* Fe2Ni (space group Cmmm): PBEsol density 8.681 g/cm³, avg. NN distance rNN 2.445 Å, a-axis lattice constant 3.410 Å, lattice parameter b 10.74 Å, c-axis lattice parameter 3.561 Å, mean bond length between the Ni site and its 8 nearest neighbours 2.465 Å
* Cu2GaAlS4 (space group I-4): PBEsol largest normal-mode wavenumber at the simulation cell's Brillouin-zone center 431.3 1/cm
* V2Mo (space group Fmmm): PET-OMat-S (machine-learned potential) formation energy per atom -0.1 eV per atom
* Ba2Sc2P2O (space group I4/mmm): PBEsol room-temperature resistivity 64 micro-ohm cm
* Nb2MoZn (space group P4/mmm), -0.75% strain applied along the [110] axis: HSE06 (remark: without LO-TO splitting) highest optical phonon frequency at Γ 259 1/cm
* wurtzite MgSe (space group P63mc), (0001) in-plane biaxial strain of +1%: LDA strain energy 1.522 meV atom⁻¹, average in-plane normal stress (+ tensile, − compressive) 0.897 GPa
* KRbMg3GeP4 (space group P2), +2.4% strain applied along the [001] axis: PET-MAD-S 1.6+D3(BJ) (machine-learned potential) lowest optical-branch frequency at the BZ center (negative for an imaginary mode) 59.46 1/cm
* CsTiO6Br (space group P312), on the lattice of CsTiO6I: r²SCAN static dielectric constant ε0 12
* ordered Ba0.5Sr0.5I2 (space group R-3m): PBEsol mean high-frequency relative permittivity 4.052, long-wavelength index of refraction (isotropic average) 2.013, birefringence (ne − no) -0.001
* SrCaSc4O8 (space group F-43m), under biaxial strain of +2.25% in the (110) plane, other dimensions fixed: r2SCANh computed VBM–CBM gap 5.1 eV
* WNi6Zn (space group P4/mmm), +2% biaxial strain in the (001) plane: HSE06 computed VBM–CBM gap 0.0 eV
* K3CuC4N4 (space group R3c): r²SCAN static dielectric constant ε0 6